{"compound": "KLiMnF4", "space_group": "P63", "method": "PBE+U", "largest spin moment on one atom [μB]": 4.620}
{"compound": "ReSSe", "space_group": "No. 156", "system": "lattice fixed to that of WSSe", "method": "DFT-PBEsol", "net moment [μB/atom]": 0.0}